## InGaAsBi (R3m, no. 160)
PET-OMat-S+D3(BJ) (machine-learned potential) results
bulk modulus: 46 GPa

## Sc5AlN6 (P31m, no. 157)
PET-OMAD-S (machine-learned potential) results
arithmetic mean of the Voigt and Reuss shear moduli: 74.35 GPa
Young's modulus E in the Hill approximation: 193.7 GPa
frequency of the highest optical mode at Γ in the computed cell: 661.2 cm^-1
Poisson's ratio (Voigt–Reuss–Hill average): 0.303
polycrystalline P-wave velocity: 8.448 km/s
transverse sound velocity vt of the polycrystalline aggregate: 4.492 km/s

## SrAl2Si2 (11-20) (P-3m1, no. 164), t_film = 4.2 Å
PBEsol results
mean nearest-neighbour distance: 2.587 Å
film thickness t from the outermost nuclear positions: 2.376 Å
smallest interatomic separation: 2.449 Å

## Si4Ge3Sn (P3m1, no. 156), Vac_Si^{0} (site 4 of 4), 32-atom simulation cell, with respect to the elemental phases
PET-OMAD-S (machine-learned potential) results
E_f: 2.5 eV

## MgZnInAl3O8 (Cm)
PBE results
mean Mg–neighbor distance (4 nearest neighbors): 1.963 Å
mean Zn–neighbor distance (4 nearest neighbors): 1.983 Å

## MgZnO2, (110)-oriented film, ~8 Å slab cut parallel to {100} of the cubic parent structure, with Be occupying the outermost Zn sites
PBEsol results
theoretical minimum vertical band gap: 2.990 eV

## Na4BrCl3 (Pm-3m, no. 221)
PBE results
bulk modulus: 23 GPa

## zinc(II) selenide, (110)-oriented film, thickness ≈ 10 Å, O substituted for the outermost Se
PBE+D3 results
electron affinity χ: 4.5 eV

## B2 NiAl (Pm-3m), Pt substituting for Ni, 1 in 16
PBE results
substitution energy E_sub: -0.5 eV

## PtCu3 (100) (P2/m, no. 10), t_film = 12.6 Å
PBEsol results
remark: doubtful: it includes the strain energy of another functional's geometry
γ_surf: 2.5 J/m^2

## Cd3BeS3Se (R3m, no. 160), As_Se, sublattice concentration 1/4
r2SCAN results
M_tot per cell: 0.997 μ_B
highest spin moment of any atom: 0.252 μ_B

## Tl3Zn (Imm2, no. 44)
PET-MAD-S 1.6 (machine-learned potential) results
V/N: 27 Å^3/atom

## PdAu (R-3m, no. 166), Vac_Au^{0}, -0.5% biaxial strain in the (0001) plane (cubic {111}), 32-atom supercell, Pd-rich conditions
PET-OMat-S (machine-learned potential) results
E_f: 0.7 eV

## Al2PAs (11-20) (R3m, no. 160), t_film = 9.9 Å
LDA results
ionisation energy: 5.7 eV

## L12 AuCu3 (111), t_film = 6.5 Å
PBEsol results
remark: doubtful: the k-mesh, or the interpolation on it, may be too coarse
γ_surf: 1.5 J/m^2

## GeSiP2 (Cm, no. 8), two-dimensional structure, 1 layer thick
r2SCAN+D3(BJ)-ATM results
remark: doubtful
electron affinity χ: 4.1 eV

## SnBiSbTe4 (R3m, no. 160)
WC results
theoretical bandgap: 0.2 eV

## HfZrWMo3 (R3m, no. 160)
LDA results
mean density of states in a window of roughly ±0.4 eV centred on EF: 0.568 states/eV per atom

## Bi2Sb2S3Te3 (Cm), (010) surface, 4.1 Å film
PBE results
remark: doubtful: it includes the strain energy of another functional's geometry
γ_surf: 0.2 J/m^2

## Mg2Cd2HgS5 (R3m, no. 160)
PBEsol results
C13: 42.41 GPa
C33: 93.10 GPa
C44: 15.03 GPa

## TaNbAsP (010) (Imm2, no. 44), t_film = 6.8 Å
PBE results
remark: doubtful: it includes the strain energy of another functional's geometry
γ_surf: 2.4 J/m^2

## ZrSnS2Te2, two-dimensional structure
PBEsol results
remark: doubtful
work function Φ: 5.0 eV

## rutile germania (110), t_film = 15.9 Å
rigid-ion Morse (force field) results
γ_surf: 1.9 J/m^2

## Al6PAs5 (Pm), neutral As-on-Al antisite (site 5 of 6), 24-atom cell
r2SCAN results
M_tot per cell: 0.003 μ_B
highest spin moment of any atom: 0.000 μ_B